Computed values

single ruthenium adatom on Ru(0001) under a 3% biaxial tensile strain
functional: r2SCAN+rVV10
distance to the nearest Ru atom (at its lowest site): 2.36 Å
height above the clean surface's outermost atom (at its lowest site): 1.58 Å
Bader charge (at its lowest site): -0.06 e
magnitude of its Hirshfeld spin moment (at its lowest site): 0.54 μB
energy in the hcp hollow less that in the fcc hollow: -0.318 eV